| Crystal | Space group | Theory | Result |
|---|---|---|---|
| TlBiVCl₆ | P3̄1c | r2SCAN+U+rVV10 | electron mass (in the ab plane) 2.6 m_e; electron mass (along c) 2.8 m_e |
| Sm₃DyO₆ | R3̄ | r2SCAN | electron mass (in the ab plane) 0.50 m_e; electron mass (along c) 0.43 m_e |
| C13H12HgN8 | P-1 | r2SCAN+rVV10 | electron mass (at 15° from [01−1]) 3.6 m_e; electron mass (at 18° from a) 21 m_e; electron mass (at 21° from [1−1−1]) 35 m_e |
| RbAgHfTe3 | P21/m | r2SCAN+rVV10 | electron mass (along b) 0.26 m_e; electron mass (along a) 0.93 m_e; electron mass (normal to the ab plane) 22 m_e |